According to GGA-PBEsol, Fe5CoNi4 (P2/m) (+0.5% biaxial strain in the (001) plane) has a unit-cell parameter a of 4.335 Å, a b-axis length of 2.473 Å, a lattice parameter c of 10.21 Å, a calculated density of 8.793 g/cc, a ⟨dNN⟩ of 2.467 Å and a shortest Ni–neighbor distance in the first coordination shell of 2.466 Å.
According to PBE+D3(BJ), HfZrCl4F4 (P2) has a K0 of 10 GPa.
At the rev-vdW-DF2 level, Ge2As2Te5 (P-3m1, No. 164) (ε_[11-20] = -0.5%, uniaxial) shows a cell volume per atom of 27.6 A^3/atom.
At the r²SCAN level, Sb2FeGaO6 (R3) shows a highest spin moment of any atom of 4.076 μ_B.
At the GGA-PBE level, GaInO3 (R-3, No. 148) (ε_[11-20] = -1.5%, uniaxial) shows a unit-cell parameter a of 5.313 Å, a lattice parameter c of 14.36 Å, a calculated density of 6.674 g/cc, a ⟨dNN⟩ of 2.004 Å, a shortest In–neighbor distance in the first coordination shell of 2.124 Å and a longest In–neighbour distance in the first coordination sphere of 2.322 Å.
At the GGA-PBE level, NbLiSO (Pmm2, No. 25) (uniaxial [100] strain of -2.4%, laterally clamped) shows a computed bandgap energy of 0.00 eV.
According to GGA-PBE, ordered PbHf0.5Zr0.5O3 (P4/mmm, No. 123) (remark: doubtful) has a hole effective mass (harmonic mean over directions) of 0.473 m₀.
At the MS2 level, AlGa2P3 (Cc, No. 9) (remark: doubtful: it includes the strain energy of another functional's geometry) shows a relative energy E_rel (reference: Imm2 ordering) of 0.032 meV atom⁻¹.
At the Stillinger-Weber (force field) level, a 2D form of ordered W0.5Mo0.5S2 (in-plane εxx = εyy = +2%) shows a lowest zone-centre optic mode frequency (negative when imaginary) of 139.7 cm-1.
At the LAK level, TlScS2 (P63/mmc, No. 194) shows a cell volume per atom of 24.4 A^3/atom.
According to rSCAN, ordered MoS0.5SeTe0.5 (P3m1, No. 156) ((0001) biaxial strain, ε = +0.75%) has a computed min. direct gap of 1.428 eV.
At the GGA-PBEsol level, a 2D form of SnSSe (in-plane εxx = εyy = -0.8%) shows a hole effective mass (harmonic mean over directions) of 0.329 m₀, a strain-induced change in total energy of 1.658 meV atom⁻¹ and a mean in-plane stress (σxx + σyy)/2 (negative in compression) of -0.725 N/m.
At the revTPSS level, Cd2SrAs2 (P-3m1, No. 164) (ε_[1-100] = +3%, uniaxial) shows a computed bandgap energy of 0.22 eV.
At the MACE-MPA-0 (machine-learned potential) level, Sr2TlAsCl2 (P-6m2, No. 187) shows a heat of formation of -1.47 eV/atom.
At the LAK level, NbVO4 (Cmmm, No. 65) (with the lattice vectors of TaNbO4) shows a magnetic moment of 0.33 μB/atom.
At the MACE-MPA-0 (machine-learned potential) level, AlGa2As3 (P3m1, No. 156) shows a c44 of 29.30 GPa.
According to GGA-PBE, Y2SrSi2 (P4mm, No. 99) (ε_[001] = -1%, uniaxial) has a unit-cell parameter a of 5.200 Å, a lattice parameter c of 6.785 Å, a calculated density of 2.911 g/cc, a ⟨dNN⟩ of 2.861 Å, a shortest Si–neighbor distance in the first coordination shell of 2.773 Å and a longest Si–neighbour distance in the first coordination sphere of 3.020 Å.
According to AM05, RbO4I (F-43m, No. 216) has an electron effective mass m* of 0.62 m₀.
According to GGA-PBE, In2AlSbAs2 (I-4m2) (-1% biaxial strain in the (001) plane) has a lowest zone-centre optic mode frequency (negative when imaginary) of 39.14 cm-1.
At the PET-MAD-S 1.6 (machine-learned potential) level, pyrite-type PtBi2 (Pa-3) (remark: without LO-TO splitting) shows a top zone-centre optical mode of 138 cm-1.
According to PET-OMAD-S+D3(BJ) (machine-learned potential), PtHfSe4 (P2/m, No. 10) (8 GPa) has a cell volume per atom of 18.4 A^3/atom.
According to WC, SnAuLu (P63mc, No. 186) (1.5 GPa) has a computed bandgap energy of 0.00 eV.
At the LAK level, ScAl3N4 (P-43m) (on the lattice of GaAl3N4) shows a computed bandgap energy of 4.05 eV.
At the GGA-PBEsol level, Hf3CN2 (I4/mmm, No. 139) shows a cell volume per atom of 11.6 A^3/atom.